crystal & system & functional & remark & result \\
\hline
wurtzite Zn$_{0.67}$Mg$_{0.33}$O containing 8.33 at.% calcium relative to total cations & σ = 0, single SQS configuration, Zn$_{28}$Mg$_{16}$Ca$_{4}$O$_{48}$ & r2SCAN+rVV10 & not checked against measurements & static permittivity perpendicular to c (at fixed strain) 7.24; static permittivity along c (at fixed strain) 8.50 \\
wurtzite AlN containing 8.33 at.% scandium relative to total cations & (0001) epitaxial film, -1% biaxial strain, alloy modeled by one Al$_{44}$Sc$_{4}$N$_{48}$ SQS & LDA & not checked against measurements & static permittivity perpendicular to c (at fixed strain) 8.37; static permittivity along c (at fixed strain) 10.10 \\
wurtzite Al$_{0.83}$Sc$_{0.17}$N containing 12.5 at.% lutetium relative to total cations & σ = 0, single SQS configuration, Al$_{34}$Sc$_{8}$Lu$_{6}$N$_{48}$ & PBEsol & - & static permittivity perpendicular to c (at fixed strain) 9.73; static permittivity along c (at fixed strain) 13.19 \\
wurtzite Al$_{0.67}$Sc$_{0.33}$N containing 8.33 at.% lanthanum relative to total cations & σ = 0, single SQS configuration, Al$_{28}$Sc$_{16}$La$_{4}$N$_{48}$ & PBEsol & - & static permittivity perpendicular to c (at fixed strain) 11.91; static permittivity along c (at fixed strain) 16.21 \\
wurtzite-structure AlN containing 8.33 at.% magnesium and 8.33 at.% silicon relative to total cations & (0001) epitaxial film, -2% biaxial strain, alloy modeled by one Al$_{40}$Mg$_{4}$Si$_{4}$N$_{48}$ SQS & PBEsol & not checked against measurements & static permittivity perpendicular to c (at fixed strain) 8.16; static permittivity along c (at fixed strain) 9.61 \\
wurtzite-structure GaN containing 16.7 at.% zinc and 16.7 at.% silicon relative to total cations & σ = 0, single SQS configuration, Ga$_{32}$Zn$_{8}$Si$_{8}$N$_{48}$ & PBEsol & not checked against measurements & static permittivity perpendicular to c (at fixed strain) 10.56; static permittivity along c (at fixed strain) 11.59 \\
wurtzite-structure AlN containing 25 at.% calcium and 25 at.% silicon relative to total cations & σ = 0, single SQS configuration, Al$_{24}$Ca$_{12}$Si$_{12}$N$_{48}$ & PBEsol & - & static permittivity perpendicular to c (at fixed strain) 11.41; static permittivity along c (at fixed strain) 12.61 \\
wurtzite BeO containing 8.33 at.% magnesium relative to total cations & σ = 0, single SQS configuration, Be$_{44}$Mg$_{4}$O$_{48}$ & HSE06 & not checked against measurements & static permittivity perpendicular to c (at fixed strain) 6.98; static permittivity along c (at fixed strain) 8.00; optical permittivity perpendicular to c 2.92; optical permittivity along c 2.97 \\
wurtzite Al0.75Sc0.25N with Mg on 8.33% of the cation sites and Hf on 8.33% of the cation sites & stress-free, one quasi-random Al28Sc12Hf4Mg4N48 cell & LDA & - & static permittivity perpendicular to c (at fixed strain) 9.85; static permittivity along c (at fixed strain) 14.78 \\
wurtzite AlN containing 41.7 at.% scandium relative to total cations & (0001) epitaxial film, +2% biaxial strain, alloy modeled by one Al$_{28}$Sc$_{20}$N$_{48}$ SQS & r2SCAN+rVV10 & not checked against measurements & static permittivity perpendicular to c (at fixed strain) 10.07; static permittivity along c (at fixed strain) 17.65 \\
wurtzite-structure GaN containing 12.5 at.% lithium and 12.5 at.% phosphorus relative to total cations & σ = 0, single SQS configuration, Ga$_{36}$Li$_{6}$P$_{6}$N$_{48}$ & r2SCAN & not checked against measurements & static permittivity perpendicular to c (at fixed strain) 10.69; static permittivity along c (at fixed strain) 13.01 \\
wurtzite-structure GaN containing 16.7 at.% magnesium and 16.7 at.% titanium relative to total cations & σ = 0, single SQS configuration, Ga$_{32}$Mg$_{8}$Ti$_{8}$N$_{48}$ & r2SCAN & not checked against measurements & static permittivity perpendicular to c (at fixed strain) 10.85; static permittivity along c (at fixed strain) 12.58 \\
wurtzite Al$_{0.67}$Sc$_{0.33}$N containing 8.33 at.% gallium relative to total cations & (0001) epitaxial film, +1% biaxial strain, alloy modeled by one Al$_{28}$Sc$_{16}$Ga$_{4}$N$_{48}$ SQS & r2SCAN+rVV10 & not checked against measurements & static permittivity perpendicular to c (at fixed strain) 9.72; static permittivity along c (at fixed strain) 14.00 \\
wurtzite AlN with Be on 4.17% of the cation sites and O on 4.17% of the anion sites & σ = 0, single SQS configuration, Al$_{46}$Be$_{2}$N$_{46}$O$_{2}$ & r2SCAN+rVV10 & - & static permittivity perpendicular to c (at fixed strain) 7.80; static permittivity along c (at fixed strain) 9.11 \\
wurtzite-structure AlN containing 8.33 at.% calcium and 8.33 at.% titanium relative to total cations & (0001) epitaxial film, -2% biaxial strain, alloy modeled by one Al$_{40}$Ca$_{4}$Ti$_{4}$N$_{48}$ SQS & LDA & not checked against measurements & static permittivity perpendicular to c (at fixed strain) 9.16; static permittivity along c (at fixed strain) 11.43 \\
wurtzite GaN with Sc on 41.7% of the cation sites & (0001) film at -2% biaxial strain, one quasi-random Ga28Sc20N48 cell & PBEsol & not checked against measurements & static permittivity perpendicular to c (at fixed strain) 11.20; static permittivity along c (at fixed strain) 13.19 \\